{"compound": "BSeF", "space_group": "R3m", "method": "r²SCAN+rVV10", "mean phonon frequency (B) [cm-1]": 665, "mean phonon frequency (Se) [cm-1]": 188, "mean phonon frequency (F) [cm-1]": 327}
{"compound": "SrGa2Si2O8", "space_group": "P2_1/c", "method": "r²SCAN", "mean phonon frequency (Sr) [cm-1]": 122, "mean phonon frequency (Ga) [cm-1]": 256, "mean phonon frequency (Si) [cm-1]": 595, "mean phonon frequency (O) [cm-1]": 504}
{"compound": "AgIn3As2Se2", "space_group": "P-4m2", "method": "r²SCAN+rVV10", "mean phonon frequency (Ag) [cm-1]": 73, "mean phonon frequency (In) [cm-1]": 121, "mean phonon frequency (As) [cm-1]": 175, "mean phonon frequency (Se) [cm-1]": 145}
{"compound": "SrThP2S8", "space_group": "P4_2/mbc", "method": "r²SCAN+rVV10", "mean phonon frequency (Sr) [cm-1]": 102, "mean phonon frequency (Th) [cm-1]": 95, "mean phonon frequency (P) [cm-1]": 412, "mean phonon frequency (S) [cm-1]": 245}